Calculated properties

r2SCAN run on Co5NbSc2Si2 (space group P4/mbm) finished: net spin moment = 0.34 Bohr magnetons per atom